La2NiPd3Al2 (P3m1); DFT (r2SCAN); bulk resistivity times mean free path along the axis where the product is largest 19.6 ×10⁻¹⁶ Ω m²
Rb2CeCrO4 (P-3m1); r2SCAN+U; local magnetic moment on Ce 0.85 μB; local magnetic moment on Cr 2.74 μB
Y3PtGe3 (C2/m); DFT (r2SCAN); Re(ε) at 633 nm 6.0; imaginary part of the dielectric function at 633 nm 14
Ca2PdSi2 (P4/mbm); DFT (r2SCAN); plasma energy ħω_p 2.74 eV; rms Fermi velocity ⟨v_F²⟩^(1/2) 5.36 ×10⁵ m/s; bulk resistivity × electron mean free path 37.4 ×10⁻¹⁶ Ω m²; lowest Drude plasma frequency 1.74 eV; ωp,max 3.13 eV; product of bulk resistivity and mean free path (ρ0λ) along the optimal axis 30.1 ×10⁻¹⁶ Ω m²